Calculated properties

Mg4NbO4S [I4/m, no. 87] / PBEsol+DMFT / largest persistent d-electron local moment in the paramagnet 1.670 μB / maximum equal-time d-shell moment 2.143 μB
Heusler Co2MnGa [Fm-3m] / PBEsol+DMFT / largest persistent d-electron local moment in the paramagnet 3.291 μB / maximum equal-time d-shell moment 3.503 μB
Ag8Mo [I4/mmm, no. 139] / PBEsol+DMFT / largest persistent d-electron local moment in the paramagnet 3.376 μB / maximum equal-time d-shell moment 3.620 μB
MnMoN2 [P63/mmc, no. 194] / PBEsol+DMFT (remark: not the ground state) / largest persistent d-electron local moment in the paramagnet 4.642 μB / maximum equal-time d-shell moment 4.682 μB
Ni2PdS4 [Cmmm] / PBEsol+DMFT / largest persistent d-electron local moment in the paramagnet 0.245 μB / maximum equal-time d-shell moment 1.093 μB / quasiparticle mass enhancement 1.491
RuSi [Immm] / PBEsol+DMFT / largest persistent d-electron local moment in the paramagnet 0.093 μB / maximum equal-time d-shell moment 1.433 μB / quasiparticle mass enhancement 1.165
AlB2-type B2V [P6/mmm, no. 191], under uniaxial strain of +3% in the [0001] direction / PBEsol+DMFT / largest persistent d-electron local moment in the paramagnet 0.155 μB / maximum equal-time d-shell moment 1.774 μB / quasiparticle mass enhancement 1.212
Ge2NiYZn [F222, no. 22] / PBEsol+DMFT / largest persistent d-electron local moment in the paramagnet 0.029 μB / maximum equal-time d-shell moment 0.957 μB / quasiparticle mass enhancement 1.106